PBEsol on HSE06 geometries predicts that N on O's site next to Ti on Zr's site in monoclinic ZrO2 [P21/c] (charge 0, spin 1/2, on the O site with 3 Zr at a mean 2.09 Å, about C1 symmetry, nucleus: Ti with 6 O at 1.86 to 2.35 Å and 1 N at 1.96 Å, part of the defect, 1.96 Å from the atom with the most spin) (remark: not checked against measurements; this charge is never the stable one) has a quadrupole coupling eQVzz/h of ⁴⁷Ti of -31.1 MHz.
r2SCAN meta-GGA predicts that a-In-Sc-O (In:Sc = 5:1) containing an H_i defect (Fermi level at the conduction band edge, relative to ½H2) (remark: a learned potential made the glass; not checked against measurements) has a standard deviation over sites of the formation energy (charge +1) of 0.12 eV and a standard deviation over sites of the formation energy (charge -1, counting only the hydride at -1) of 0.32 eV.
HSE06 hybrid DFT predicts that W_Hf defect near the interface between amorphous HfO2 and the amorphous SiO2 beneath it (site in the amorphous HfO2 film, 0.3 Å off interface 2, CN = 7 (O)) (remark: one site in one model; this method missed its lab check) has an isotropic W-183 hyperfine coupling of the atom with the most spin (charge state -2) of -8.3 MHz.
PW6B95-D3(BJ)//ωB97X-D3(BJ) predicts that the gas-phase silylation WH2Cp2 + Si2Cl6 → WH(SiCl3)Cp2 + SiHCl3 (remark: not checked against measurements) has a reaction enthalpy at 298 K of -90.5 kJ/mol.
RPBE ΔSCF on r2SCAN+rVV10 geometries predicts that a surface Cu atom (bonded to 9 Cu, and to O of the adsorbate; 0.1 Å above the adsorbate-free surface's top heavy atom; one of 4 alike) beside intact adsorbed Sn(OMe)4 on bare Cu(111) surface (coverage 1.14 × 10¹⁴ cm⁻²) (remark: its lab check passed, but had no case like this; partly dissociated, with a bond stretched by over 18%) has a core-level Cu 2p3/2 binding energy (from the Fermi level, calibrated to one measured line) of 932.41 eV and a core-level Cu 2p3/2 binding-energy shift (relative to the substrate's own line) of -0.40 eV.
r2SCAN+rVV10//rev-vdW-DF2 gives the reaction Mo(PhEt)2* → Mo(PhEt)* + PhEt* on Mo(321) precovered with 0.6 PhEt per nm² (1.67 nm² cell, PhEt: ethylbenzene) (remark: the same calculation in rev-vdW-DF2 missed its lab check on clean surfaces' barriers; an adsorbate's ring lies on the surface, and has nearly left its metal) an activation barrier from the adsorbed reactant of 0.47 eV.
HSE06 hybrid DFT predicts that the Li_Zn–Sn_Zn complex in zinc monoxide (most stable geometry for each charge state) (remark: not checked against measurements) has a relaxation volume (charge +1, Fermi level at the valence band top) of 7.5 Å³, a relaxation volume (charge +1, Fermi level at the conduction band bottom) of 10.1 Å³, a slope of the formation energy with tensile biaxial strain in the (001) plane (charge +1, Fermi level at the valence band top) of -155 meV/%, a slope of the formation energy with tensile strain under uniaxial stress along [100] (charge +1, Fermi level at the valence band top, minimum over orientations) of -44 meV/% and a slope of the formation energy with tensile strain under uniaxial stress along [100] (charge +1, Fermi level at the valence band top, maximum over orientations) of -43 meV/%.
PBE0-D3(BJ)/SMD//B3LYP-D4 predicts that the aqueous cleavage of the Sn-O bond of Sn(OH)3-OSn(OH)2CH3 (a cluster model of a tin-oxo resist) by H2O2 (keeping its O-O bond) (plus 3 explicit H2O, etchant conc. 1 M, route beginning with attachment of the incoming group to the metal) (remark: this method missed its lab check; in ωB97M-V/SMD it lies below a neighboring minimum, so is no barrier from that side; includes the metal's uptake of water; the metal may hold too few waters; forms with a further bridge, which can be much lower, were left out) has a Gibbs energy of the second transition state relative to the separated reactants (H transfer, 25 °C) of -31.9 kJ/mol.
r2SCAN meta-GGA gives an O atom (bonded to 4 Zn; 3.09 Å from the defect) at interstitial H (charge -1; as a hydroxyl; nearest metals Zn at 2.4 Å, Zn at 2.6 Å, Zn at 2.7 Å, Zn at 2.7 Å and Zn at 2.7 Å) in amorphous Ga-Zn oxide (Ga:Zn = 1:5) (remark: such values missed their lab check; a learned potential made the glass; metals trap two of the electrons, and in HSE06 such forms are almost never as stable as charge +1; includes a lasting rearrangement of the glass) a quadrupole coupling C_Q of ¹⁷O of -2.41 MHz and a field-gradient asymmetry η of 0.14.
LAK on r2SCAN geometries predicts that an H atom (of a hydroxyl; nearest O at 0.974 and 2.06 Å; its O has Zn at 2.00 Å (which has 5 O), Zn at 2.03 Å (4 O)) at interstitial H (charge -1; as a hydroxyl; nearest metals Zn at 2.4 Å, Zn at 2.4 Å, Zn at 2.7 Å, Zn at 2.9 Å and Ga at 3.3 Å) in a-GaZnO (Ga:Zn = 1:2) (remark: such values missed their lab check, which had only other elements; a learned potential made the glass; metals trap two of the electrons, and in HSE06 such forms are almost never as stable as charge +1; includes a lasting rearrangement of the glass) has a quadrupole coupling C_Q of ²H of 0.270 MHz and a field-gradient asymmetry η of 0.10.
HSE06 on r2SCAN geometries predicts that a Zn atom (bonded to 5 O at 1.99 to 2.22 Å) in a-InZnO (In:Zn = 1:2) (undefected host, quenched structure no. 3) (remark: such values missed their lab check; a learned potential made the glass; the sign means little, as η is near 1) has a quadrupole coupling C_Q of ⁶⁷Zn of -17.0 MHz.
HSE06 on r2SCAN geometries gives Zn on Ga's site at the Sb core of the 90° Shockley partial in GaSb [F-43m] (Burgers vector 1/6⟨112⟩, line along ⟨110⟩, glide plane (111), core structure: glide set, with the double-period reconstruction, one defect per 17.3 Å of line) (remark: the same calculation in r2SCAN missed its lab check in Si; includes the potential of a charged line, which depends on the cell; an electronic state is unsure) a binding energy to the dislocation (positive if they attract, Fermi level 0.1 eV above the valence band) of 0.45 eV and a binding energy to the dislocation (positive if they attract, Fermi level 0.58 eV above the valence band) of 0.45 eV.
rev-vdW-DF2 predicts that Al(CH3CH(CH2)CH3)I_ads → Al(CH3CH(CH2)CH3)_ads + I_ads on Al-terminated D023-ZrAl3(110) has a Al-I distance in the transition state (breaking bond) of 3.08 Å, a magnitude of the transition state's imaginary frequency (rigid slab) of 19 cm-1, a net Bader charge on the adsorbate in the transition state of -0.62 e and a zero-point correction to the forward barrier of 0.00 eV.
HSE06 on r2SCAN geometries predicts that an O atom (bonded to 1 In and 3 Ga; 2.84 Å from the defect) at an O vacancy holding one H (charge -1; as H on metal; the missing O was bonded to 3 In and 1 Ga; nearest metals Ga at 1.8 Å, In at 2.2 Å, In at 2.4 Å, In at 2.7 Å and Ga at 2.8 Å) in a-InGaO (In:Ga = 1:2) (remark: such values missed their lab check; a learned potential made the glass; metals trap two of the electrons, and in HSE06 such forms are almost never as stable as charge +1; includes a lasting rearrangement of the glass) has a quadrupole coupling C_Q of ¹⁷O of 4.62 MHz.
HSE06-D3(BJ)//r2SCAN+rVV10 gives the etch reaction CuCl(s) + CH3SH(g) → Cu(SCH3)(g) + HCl(g) of CuCl(s) [F-43m] (remark: only r2SCAN+rVV10 has a lab check's verdict) an overall reaction energy per atom removed of 2.97 eV.
r2SCAN-D4//ωB97X-D3(BJ) gives the gas-phase protolysis Hf(CH3O)3(OH) + H2O → Hf(CH3O)2(OH)2 + CH3OH (remark: the same calculation in ωB97M-V missed its lab check on activation energies; the saddle lies below the separated products) an activation enthalpy at 298 K (from separated reactants, singlet path) of -25.6 kJ/mol.
TASK on r2SCAN+rVV10 geometries predicts that chlorine-doped γ-InSe, R3m, with Cl substituting for 2% of the Se atoms (3.4×10²⁰ /cm³) (bulk layered host, neutral dopant superlattice, site next to 3 In on the +z side of its layer, pristine r2SCAN+rVV10 lattice constants, without spin-orbit coupling) (remark: the same calculation in HSE06 missed its lab check) has a calculated change in the band gap (undoped host with as many electrons in jellium) of -0.012 eV.
RPBE ΔSCF on r2SCAN+rVV10 geometries predicts that a surface Ti atom (bonded to 5 N and H; 0.1 Å below the adsorbate-free surface's top heavy atom) beside the adsorbed product of the step SiH2(NEt2)2 → SiH2(NEt2)* + NEt2* on bare (100) face of TiN (coverage 0.86 × 10¹⁴ cm⁻²) (remark: its lab check passed, but had no case like this; the program warned about the relaxation's electronic state; the product may have lower forms) has a core-level Ti 2p3/2 binding-energy shift (relative to the substrate's own line) of -0.12 eV.
r2SCAN meta-GGA gives an O atom (bonded to 4 Zn; 3.84 Å from the defect) at an O vacancy with one H 2.4 Å away (charge -1; as H on metal; the missing O was bonded to 1 In and 3 Zn; the metals nearest to the vacant site are In at 1.7 Å, Zn at 1.8 Å, Zn at 2.0 Å, Zn at 2.3 Å and In at 3.3 Å) in a-InZnO (In:Zn = 1:3) (remark: not checked against measurements; a learned potential made the glass; it may ionize in a larger cell; metals trap two of the electrons, and in HSE06 such forms are almost never as stable as charge +1; without the cell's charged background, about 0.2 eV higher per unit of positive charge; with the core hole its sign may differ) an initial-state O 1s binding-energy shift (relative to its element's mean in the defect-free film) of -0.70 eV and an initial-state O 1s binding-energy shift (relative to the same atom without the defect) of -0.10 eV.
DD-PBE0 on HSE06 geometries predicts that Si on C's site next to Ti on Si's site in 4H-SiC [P63mc] (4H polytype, charge +3, spin 1/2, on the quasi-cubic site of C and the quasi-cubic site of Si, about Cs symmetry, nucleus: C with 4 Si at 1.88 to 1.91 Å, 3.21 Å from the atom with the most spin, mean of 2 alike) (remark: the ground state is unsure) has an isotropic ¹³C hyperfine coupling a of 32.5 MHz, an axial ¹³C hyperfine coupling b (A∥ = a + 2b) of 5.39 MHz and a net spin on the atom (in its Voronoi cell) of 0.055 electrons.
r2SCAN meta-GGA gives the S_C–H_i complex in cubic diamond (carbon) (charge -1, Cs symmetry, atom: the defect's H, with 1 S as neighbours) an on-site force constant (stiffest axis, with all other atoms held) of 35.2 eV/Å², an on-site force constant (middle axis, with all other atoms held) of 14.4 eV/Å², an on-site force constant (softest axis, with all other atoms held) of 10.2 eV/Å² and a harmonic zero-point energy with H less that with D of 121 meV.
RPBE at r2SCAN's lattice predicts that the Al_Hf–S_O complex in monoclinic hafnium(IV) oxide (defect charge +3, O site with CN = 3, C1 point symmetry) has a mean distance from S to 2 O neighbours (for the defect's S) of 1.598 Å.
transition-state theory on r2SCAN+rVV10 gives the reaction F* + SiF3* → SiF4 (ligand's removal by a reducing agent's fragment; following SiF4 → SiF3* + F*; the grafted Si is bonded to three Ta of the surface) on pristine Ta(110) surface (1.23 nm² surface cell) (remark: not checked against measurements; the products lie above the transition state) a log10 of the rate constant of crossing the barrier in s⁻¹ (100 °C) of -2.4, a log10 of the rate constant of crossing the barrier in s⁻¹ (200 °C) of 0.9, a log10 of the rate constant of crossing the barrier in s⁻¹ (300 °C) of 3.1 and a log10 of the rate constant of crossing the barrier in s⁻¹ (400 °C) of 4.6.
r2SCAN meta-GGA gives Si occupying Mo sites at the coincidence-lattice interface of tetragonal MoSi2(110) against Ta-terminated TaN(0001) (WC structure) (antisite areal density 1/0.71 nm⁻², 4:9 coincidence-site supercell, twisted by 0.1°, with 2.8% and 2.5% strain on TaN) (remark: not checked against measurements; an idealized interface, with no sites tried inside the TaN; the host has moments that may be an artifact; the conductor would break within itself first) a free-surface segregation energy from a substitutional site in bulk MoSi2 (negative if bound) (antisite atom on the TaN fracture surface) of -4.90 eV.
HSE06 hybrid DFT gives F added to a threefold-coordinated C atom (bonded to three Si) near the 4H-SiC(11-20)–SiO2 interface (depth 0.9 Å in 4H-SiC, interface 2) (remark: one site in one model; the site was built around H, so may be tight; a lower structure may be missing; the passivant doesn't stay bonded at the defect; the defect moves or rebonds away from this site; its rebonding leaves an atom further out short of a bond; its depth differs with its charge; not checked against measurements) a binding energy (positive if bound) relative to a free F atom (Fermi level at the CBM of 4H-SiC) of 3.48 eV.
r2SCAN+rVV10 predicts that Ta(NtBu)(NEt2)3 adsorbed on bare Ti(0001) (molecularly adsorbed at 0.64 per nm²) (remark: the slab's magnetism is unchecked; the slab's magnetism is probably much exaggerated; at best metastable, as a reacted form is lower in r2SCAN+rVV10) has a deformation energy of the surface of 1.06 eV, a deformation energy of the adsorbate of 4.54 eV, an interaction energy of the deformed adsorbate and surface of -7.86 eV and a nonlocal dispersion term of the adsorption energy of -1.59 eV.
harmonic transition-state theory on optB88-vdW//rev-vdW-DF2 gives the reaction Zr(N(CH3)2)3(Cp)* + H* → Zr(N(CH3)2)3* + CpH* on Si-terminated ZrSi2(021) (axes c < a < b) (remark: the same calculation in rev-vdW-DF2 missed its lab check on barriers; a much lower path may exist; only an estimate, as no saddle converged) a log10 of the forward rate constant in s⁻¹ (200 °C, per site at unit coverages) of -5.0, a log10 of the forward rate constant in s⁻¹ (300 °C, per site at unit coverages) of -1.5, a log10 of the forward rate constant in s⁻¹ (400 °C, per site at unit coverages) of 0.9 and a log10 of the backward rate constant in s⁻¹ (300 °C, per site at unit coverages) of -3.4.
RPBE//rev-vdW-DF2 predicts that the reaction CH3OH* → CH3* + OH* on Ir(211) precovered with 1.6 (MeCp) per nm² (surface cell area 1.82 nm²) (remark: a lower path, on which other bonds change too, may exist) has an activation barrier from the adsorbed reactant of 1.56 eV, a reverse activation barrier from the separately adsorbed products of 2.64 eV and an energy of the transition state relative to the gas-phase reactant of 1.49 eV.
r2SCAN+rVV10 predicts that the reaction La-O + H2 → La-H + H-O of one molecule with one La-O bond in a-LaAlO3 (attack at La in 8-fold O coordination, breaking a typical 2.5 Å bond to O, which has 1 Al and 3 La nearest neighbors and bond angles of 92°, 98° and 104° with that bond) (remark: a learned potential made the glass; other bonds change too; leaves out any barrier to the bond's final parting; includes a lasting rearrangement of the glass) has a zero-point correction to the transition-state energy (relative to the free gas and the empty glass) of 0.16 eV.
r2SCAN meta-GGA predicts that an O atom (neighbours Ga at 1.78 Å (which has 5 O), Ga at 1.78 Å (4 O); 3.88 Å from the defect) at an O vacancy (charge 0; the missing O was bonded to 2 In and 2 Ga; nearest metals Ga at 1.0 Å, Ga at 2.2 Å, In at 2.2 Å, In at 2.8 Å and Ga at 3.2 Å) in a-InGaO (In:Ga = 1:5) (remark: not checked against measurements; a learned potential made the glass; with the core hole its sign may differ) has an initial-state O 1s binding-energy shift (relative to its element's mean in the defect-free film) of -0.90 eV and an initial-state O 1s binding-energy shift (relative to the same atom without the defect) of -1.08 eV.
r2SCAN meta-GGA gives Sn migration by the interstitial mechanism in MgO [Fm-3m] (path: the lowest for long-range travel, charge +2) (remark: not checked against measurements) a migration barrier at a hydrostatic volume change of -1.5% of 1.824 eV, a migration barrier at a hydrostatic volume change of +1.5% of 1.669 eV, a migration barrier at -2% biaxial strain in the (001) plane in the most favourable orientation of 1.537 eV, a migration barrier at +2% biaxial strain in the (001) plane in the most favourable orientation of 1.202 eV, a migration barrier at -1% strain under uniaxial stress along [110] in the most favourable orientation of 1.755 eV and a migration barrier at +1% strain under uniaxial stress along [110] in the most favourable orientation of 1.582 eV.
transition-state theory on r2SCAN+rVV10 predicts that one He atom in amorphous CaMgSi2O6 (at one cell's bottleneck, in a ring of 2 Ca, 1 Mg, 1 Si and 4 O atoms, centred 1.98 Å from the nearest atom of the undisturbed glass, closest contact He to Ca 2.15 Å) (remark: not checked against measurements; a learned potential made the glass; uncertain by an order of magnitude or more; a real film may be far more permeable) has a log10 of the permeability in mol/(m s Pa) (that cell's, dilute gas, 25 °C) of -25.1, a log10 of the permeability in mol/(m s Pa) (that cell's, dilute gas, 200 °C) of -20.8, a log10 of the permeability in mol/(m s Pa) (that cell's, dilute gas, 400 °C) of -18.6 and a log10 of the permeability in mol/(m s Pa) (that cell's, dilute gas, 900 °C) of -16.4.